monoclinic (P21/c) Hf0.5Zr0.5O2 with Al on 3.12% of the cation sites and F on 1.56% of the anion sites, stress-free, one quasi-random Zr16Hf15AlO63F cell | HSE06 on r2SCAN+rVV10 geometries (remark: not checked against measurements) | calculated energy gap (counting any defect levels) 5.38 eV
monoclinic P21/c HfO$_{2}$ with 6.25% cation-site La doping and 1.56% of O sites vacant for charge compensation, relaxed lattice parameters and positions (zero stress), one Hf$_{30}$La$_{2}$O$_{63}$ SQS, no configurational averaging | hybrid DFT (HSE06) (remark: not checked against measurements) | calculated energy gap (counting any defect levels) 5.18 eV
P42/nmc tetragonal Hf$_{0.5}$Zr$_{0.5}$O$_{2}$, Gd on 18.8% of cation sites, compensating O vacancies on 4.69% of O sites, relaxed lattice parameters and positions (zero stress), one Hf$_{13}$Zr$_{13}$Gd$_{6}$O$_{61}$ SQS, no configurational averaging | hybrid DFT (HSE06) (remark: not checked against measurements; the tetragonal cell is distorted, and is tetragonal only on average; nearer to cubic than to tetragonal; 4f levels left out) | calculated energy gap (counting any defect levels) 5.60 eV
Hf$_{0.5}$Zr$_{0.5}$O$_{2}$ (Pca2₁), (111) film, 0% biaxial strain, Hf$_{16}$Zr$_{16}$O$_{64}$ SQS cell, homogeneous polarization switching via the tetragonal phase | HSE06 on r2SCAN+rVV10 geometries | calculated energy gap (at the transition state) 6.03 eV
wurtzite AlN with In on 8.33% of the cation sites, (0001) film at -3% biaxial strain, one quasi-random Al44In4N48 cell, lowest unconstrained path found for polarization reversal in 48 formula units | HSE06 on r2SCAN+rVV10 geometries | calculated energy gap (at the transition state) 4.74 eV
P42/nmc tetragonal Hf$_{0.5}$Zr$_{0.5}$O$_{2}$ containing 6.25% cerium on the metal sites, Hf$_{15}$Zr$_{15}$Ce$_{2}$O$_{64}$ SQS supercell, one configuration, matched to the polar phase's (111) plane at -2% biaxial strain, own lowest-energy orientation | HSE06 on r2SCAN+rVV10 geometries (remark: not checked against measurements; the tetragonal cell is distorted, and is tetragonal only on average) | calculated energy gap (counting any defect levels) 4.05 eV
tetragonal (P42/nmc) ZrO2 with Al on 6.25% of the cation sites and compensating vacancies on 1.56% of the O sites, clamped to the polar phase's (111) plane at +3% biaxial strain, in its own lowest orientation, one quasi-random Zr30Al2O63 cell | r2SCAN+rVV10 (remark: not checked against measurements; the tetragonal cell is distorted, and is tetragonal only on average) | calculated energy gap (counting any defect levels) 4.35 eV
van der Waals stack of 5 MoS$_{2}$ monolayers arranged as AbA CaC AbA CaC AbA, site letters run upward through the stack, cations lowercase and anions uppercase | optB86b-vdW (remark: not checked against measurements) | calculated energy gap 0.98 eV
P42/nmc tetragonal Hf$_{0.5}$Zr$_{0.5}$O$_{2}$, Ga on 12.5% of cation sites, compensating O vacancies on 3.12% of O sites, Hf$_{14}$Zr$_{14}$Ga$_{4}$O$_{62}$ SQS supercell, one configuration, matched to the polar phase's (001) plane at +2% biaxial strain, own lowest-energy orientation | HSE06 on r2SCAN+rVV10 geometries (remark: not checked against measurements; the tetragonal cell is distorted, and is tetragonal only on average) | calculated energy gap (counting any defect levels) 5.41 eV
tetragonal (P42/nmc) ZrO2 with Be on 6.25% of the cation sites and compensating vacancies on 3.12% of the O sites, stress-free, one quasi-random Zr30Be2O62 cell | hybrid DFT (HSE06) (remark: not checked against measurements; the tetragonal cell is distorted, and is tetragonal only on average) | calculated energy gap (counting any defect levels) 5.63 eV
ZnO in the flat-layer P6_3/mmc-type hexagonal structure (planarity imposed), 33.3% of cation sites occupied by Be, relaxed lattice parameters and positions (zero stress), one Zn$_{32}$Be$_{16}$O$_{48}$ SQS, no configurational averaging | r2SCAN+rVV10 (remark: the same calculation in HSE06 missed its lab check) | calculated energy gap (counting any defect levels) 2.38 eV
polar o-Hf$_{0.5}$Zr$_{0.5}$O$_{2}$ with 6.25% of the cations replaced by Sc and 1.56% of the O sites left vacant as compensation, (111) film, +1% biaxial strain, Hf$_{15}$Zr$_{15}$Sc$_{2}$O$_{63}$ SQS cell, homogeneous polarization switching via the tetragonal phase | HSE06 on r2SCAN+rVV10 geometries | calculated energy gap (at the transition state) 5.48 eV